compound; case; method; remark; height of Br relative to the top atomic plane of the clean surface [Å]; shift of Br from its lattice site [Å]; Br–Mo nearest-neighbour distance [Å]; Br–Si nearest-neighbour distance [Å]; QTAIM charge of Br [e]; maximum atomic displacement d_max in the host [Å]
Br_Mo in MoSi2(110) (tetragonal, Mo/Si termination, site depth 2.3 Å); relaxed Br position: off-site; rev-vdW-DF2; "a host atom moved far off its site; metastable, as a structure with a displaced host atom lies over 1 eV lower"; -0.77; 1.53; 2.51; 2.69; -0.50; 1.41